Calculations on Mg4P2Se [No. 123] with GGA-PBE yield a near-Fermi-level density of states (DOS, window half-width ≈ 0.4 eV) of 0.402 states/eV per atom. Calculations on germanium-site arsenic (site 3 of 3) in ordered Pd2Ge0.5Si0.5 [No. 174] (1 in 6) with GGA-PBE yield a near-Fermi-level density of states (DOS, window half-width ≈ 0.4 eV) of 0.224 states/eV per atom. With r2SCAN+rVV10, we obtain for barium-site lanthanum (5-fold site) in PbAl5Ba5 [No. 187] (1 in 15) a near-Fermi-level density of states (DOS, window half-width ≈ 0.4 eV) of 0.361 states/eV per atom. Calculations on indium-site mercury in Cu3InO2 [No. 166] (1 in 4) with PW91 (remark: doubtful) yield a near-Fermi-level density of states (DOS, window half-width ≈ 0.4 eV) of 0.154 states/eV per atom. With r²SCAN, we obtain for Pt8Ge3Si5 [Cm] a near-Fermi-level density of states (DOS, window half-width ≈ 0.4 eV) of 0.239 states/eV per atom. Calculations on a sheet of NbS2 with optB88-vdW (remark: doubtful) yield a near-Fermi-level density of states (DOS, window half-width ≈ 0.4 eV) of 0.691 states/eV per atom. Calculations on the neutral magnesium self-interstitial in Mg4BaSi3 [No. 123] (32-atom cell) with MS2 yield a near-Fermi-level density of states (DOS, window half-width ≈ 0.4 eV) of 0.160 states/eV per atom. With rev-vdW-DF2, we obtain for V substituting for W in WGeSi [I4mm] (20% V) a near-Fermi-level density of states (DOS, window half-width ≈ 0.4 eV) of 0.258 states/eV per atom. With r2SCAN+SOC, we obtain for Ge substituting for Al (site 1 of 6) in Ta2NbWAl12 [Pmmm] (1 in 24) a near-Fermi-level density of states (DOS, window half-width ≈ 0.4 eV) of 0.205 states/eV per atom. With GGA-PBEsol, we obtain for a neutral Mo-on-Ta antisite in TaV4Mo [F-43m] (24-atom cell) a near-Fermi-level density of states (DOS, window half-width ≈ 0.4 eV) of 0.671 states/eV per atom. Calculations on TaVC2 [No. 166] with GGA-PBE yield a near-Fermi-level density of states (DOS, window half-width ≈ 0.4 eV) of 0.439 states/eV per atom. With GGA-PBEsol, we obtain for lithium-site cadmium in Sn2AuLi [No. 164] (1 in 9) a near-Fermi-level density of states (DOS, window half-width ≈ 0.4 eV) of 0.344 states/eV per atom. With r²SCAN, we obtain for a neutral Si vacancy (next to 3 Co, 1 Ni and 6 Si) in TiCoNiSi6 [P3m1] (36-atom cell) a near-Fermi-level density of states (DOS, window half-width ≈ 0.4 eV) of 0.322 states/eV per atom. Calculations on a neutral Ta vacancy in TaNbN2 [Imm2] (32-atom cell) with GGA-PBE yield a near-Fermi-level density of states (DOS, window half-width ≈ 0.4 eV) of 0.228 states/eV per atom. Calculations on silicon-site gallium (site 3 of 4) in ordered Hf0.5Ti0.5Si2 [No. 38] (12.5% Ga) with GGA-PBEsol yield a near-Fermi-level density of states (DOS, window half-width ≈ 0.4 eV) of 0.247 states/eV per atom. Calculations on Ga substituting for Ge in CaNiGeH [P4/nmm] (12.5% Ga) with vdW-DF-C09 yield a near-Fermi-level density of states (DOS, window half-width ≈ 0.4 eV) of 0.389 states/eV per atom.